First-principles data

MACE-MPA-0 (machine-learned potential) gives Ti3CaSr2O9 (Pm) a ΔEf of -3.3 eV per atom.
OFR2 gives Pt3NiS8 (R-3m) (remark: doubtful: it includes the strain energy of another functional's geometry) a ΔEf of -0.4 eV per atom.
MACE-MPA-0 (machine-learned potential) predicts that niobium(II) sulfide (P-6m2) has a ΔEf of -1.0 eV per atom.
r2SCAN+rVV10 predicts that Mn2MgC (R3m) has a ΔEf of -0.1 eV per atom.
DFT-PBEsol predicts that Ir10MoV (Imm2) has a ΔEf of -0.2 eV per atom.
DFT-r2SCAN gives AlCdCsP2 (C2/m) a ΔEf of -0.5 eV per atom.
DFT (LDA) predicts that C4H4BI3N2 (P-1) (remark: doubtful: it includes the strain energy of another functional's geometry) has a ΔEf of -0.2 eV per atom.
DFT-r2SCAN predicts that Al4NiCo5WTi (Pmmm) (remark: doubtful: it includes the strain energy of another functional's geometry) has a ΔEf of -0.4 eV per atom.
DFT-HSE06 gives Mo2NbO8 (P-3m1) (remark: doubtful: it includes the strain energy of another functional's geometry) a ΔEf of -2.2 eV per atom.
DFT-r2SCAN gives TaVO4 (Pmn21) a ΔEf of -2.9 eV per atom.
DFT-HSE06 predicts that Ga3Co4Mo (P4/mmm) (remark: doubtful: a missing or small moment may come from starting with too little spin, or none) has a ΔEf of 0.1 eV per atom.
DFT-PBEsol gives ReB3 (R-3m) a ΔEf of -0.1 eV per atom.
DFT-r2SCAN gives Y4Sb3Se (Pmm2) a ΔEf of -1.5 eV per atom.
DFT-PBEsol gives Al3RhNi2 (P3m1) a ΔEf of -0.3 eV per atom.
DFT-PBEsol predicts that Ag8In2Sb (C2/m) has a ΔEf of 0.1 eV per atom.
DFT-PBEsol gives Ru2BaGeP (I4mm) a ΔEf of -0.7 eV per atom.
DFT (LDA) gives PbPt6Cr (P4/mmm) (remark: doubtful: it includes the strain energy of another functional's geometry) a ΔEf of -0.1 eV per atom.
MACE-MPA-0 (machine-learned potential) predicts that Hf2InRbO6 (P4/mmm) has a ΔEf of -2.7 eV per atom.
DFT-r2SCAN predicts that Zn2Au2Ca3Sb4 (P-3m1) has a ΔEf of -0.8 eV per atom.
MACE-MPA-0 (machine-learned potential) gives Hg4Pd3 (Immm) a ΔEf of -0.1 eV per atom.
DFT (LDA) gives C5Cl2BrI2N (P21/c) a ΔEf of 0.0 eV per atom.
HSE06+D3(BJ) gives Pt4ZrSe8Te2 (P3m1) (remark: doubtful: it includes the strain energy of another functional's geometry) a ΔEf of -0.5 eV per atom.
r2SCAN+D3(BJ) gives C2H6I5SeTa (Cmc21) a ΔEf of -0.4 eV per atom.
DFT-HSE06 gives Ta3Sn (Pm-3n) a ΔEf of -0.1 eV per atom.